{"compound": "Mg2Ge2C2SeS", "space_group": "Fmm2", "method": "BLYP", "remark": "doubtful: it includes the strain energy of another functional's geometry", "excess enthalpy over a mechanical mixture of Pmm2 MgGeCS and Pmm2 MgGeCSe [meV/atom]": 2.435}